NaCuO2 in Pnnm / r2SCAN+U / bulk modulus B_0: 74 GPa
orthorhombic In2GaAs3 in Imm2, #44 / DFT (r2SCAN) / bulk modulus B_0: 62 GPa
rhombohedral CrHf2N4 in R3m, #160 / DFT (r2SCAN) (remark: the magnetic order is undecided) / net spin moment: 0.3 μB per atom
hexagonal Ti2Ta2C2Sb in P63/mmc, #194 / DFT (r2SCAN) / net spin moment: 0.0 μB per atom
rhombohedral RbSn12Te12I in R-3, #148 / r2SCAN+rVV10 / bulk modulus B_0: 33 GPa
MnNb35N18 in P1 / DFT (r2SCAN) / formation enthalpy: -1.0 eV per atom
ScGaO3 in P63/mmc / DFT (r2SCAN) / net spin moment: 0.0 μB per atom
triclinic Ti29N35 in P-1, #2 / OFR2 / atomic volume: 10 Å3/atom
KBaBi(BO3)2 in C2/m / r2SCAN+rVV10 / theoretical density: 5.34 g/cc / E_compound − E_competing phases: 33 meV per atom / cohesive energy (E_coh): 5.63 eV per atom
orthorhombic ZnBeO2 in Pmc21, #26, (100) face / DFT (r2SCAN) / surface energy: 1.1 J/m^2
AgTaF6 in P42/mcm / hybrid DFT (HSE06) / calculated minimum direct band gap: 5.55 eV
Au3Ge2P4 in C2/c / DFT (r2SCAN) / atomic volume: 20 Å3/atom
rhombohedral Ga6Al7Sb13 in R3, #146, H(i) center / the study of a defect (r2SCAN+rVV10, against HSE06's band edges) / formation energy of the defect with the Fermi level at mid-gap, under growth conditions that favour it: 1.63 eV
trigonal NiRuPt4 in P3m1, #156 / DFT (r2SCAN) / formation enthalpy: 0.0 eV per atom
monoclinic SrSO4 in P21/c, #14 / DFT (r2SCAN) / formation enthalpy: -2.4 eV per atom [measured: SrSO4 (Pnma): formation enthalpy -1444.7 kJ/mol (298 K)]
orthorhombic MgRuSi in Fdd2, #43 / DFT (r2SCAN) / formation enthalpy: -0.3 eV per atom
tetragonal Hg7Be8SnTe16 in P-4, #81 / r2SCAN+rVV10 / net spin moment: 0.0 μB per atom
hexagonal Zn(OH)Cl in P63mc, #186 / r2SCAN+rVV10 / splitting between the lowest and next conduction bands at the conduction band minimum: 2.10 eV / minimum VB1–VB2 splitting over states near the VBM: 0.00 eV / hole effective mass in the lightest direction: 2.02 mₑ / hole effective mass in the heaviest direction: 16.23 mₑ / abs(E_v↑ − E_v↓): 0.00 eV / energy separation between the highest and second-highest valence bands at the VBM k-point: 0.00 eV
triclinic Bi2O(SeO3)(SeO4) in P-1, #2, (001) face / r2SCAN+rVV10 / E_vac − E_VBM (semilocal DFT): 8.88 eV / electron affinity χ from a semilocal functional: 5.51 eV
trigonal CsNaLiSb in P-3m1, #164 / r2SCAN+rVV10 / atomic volume: 34 Å3/atom
monoclinic CaTbFeCoSi4 in P21/m, #11 / DFT (r2SCAN) (remark: 4f moments left out) / net spin moment: 0.0 μB per atom
orthorhombic Al2CS in Pmc21, #26 / hybrid DFT (HSE06) / calculated band gap: 3.0 eV
monoclinic Cu2GaS3 in Cc, #9 / DFT (r2SCAN) / bulk modulus B_0: 86 GPa
Mn3Ge2 in R-3m / DFT (r2SCAN) / theoretical density: 6.83 g/cc / E_compound − E_competing phases: 64 meV per atom / cohesive energy (E_coh): 3.61 eV per atom / D(E_F): 0.41 per eV per atom